DFT results

N1 Nb2 [P-31m], diffusion of interstitial fluorine, fast-diffusion direction, parallel to the (001) plane by r²SCAN + harmonic transition-state theory (remark: not checked against measurements; the barrier for three-dimensional diffusion is at rougher settings; one hop wasn't confirmed by a DFT saddle, so a barrier may be higher) -> log₁₀[D(100 °C)/(m² s⁻¹)] -15.2, log₁₀[D(400 °C)/(m² s⁻¹)] -11.4, log₁₀[D(800 °C)/(m² s⁻¹)] -9.7, Arrhenius activation energy E_a of diffusion at 400 °C 0.63 eV, log₁₀[D₀/(m² s⁻¹)] at 400 °C -6.6